Computed values

Compound & System & Theory & Remark & Length of the shortest adsorbate-to-surface N-Ta bond [Å] \\
\hline
NH3 on the clean Ta-terminated (0001) surface of θ-TaN & molecular adsorption, coverage 1.12 nm⁻² & vdW-DF2 & the surface is metastable, as it has a lower form & 2.36 \\